Computed values

| formula | case | method | shortest bond from adsorbate O to surface Ru [Å] | O-C bond length within the adsorbate [Å] | C-H bond length within the adsorbate [Å] |
|---|---|---|---|---|---|
| HCOO adsorbed on CH2CHCH2-precovered Ru(0001) with 2.9 CH2CHCH2 per nm² | periodic surface cell of 1.02 square nanometres | rev-vdW-DF2 | 2.15 | 1.27 | 1.11 |